Calculated properties

monoclinic Al₅Co₂MnPtCu in Pm was studied in DFT-PBEsol, where its average distance from the Cu site to its 14 nearest neighbors equals 2.712 Å.